First-principles data

SiI(CH3)3* → Si(CH3)3* + I* on Mo(110) by rev-vdW-DF2 (remark: this method missed its lab check) => activation barrier relative to the adsorbed reactant 0.15 eV, apparent activation energy relative to the gas-phase reactant -0.98 eV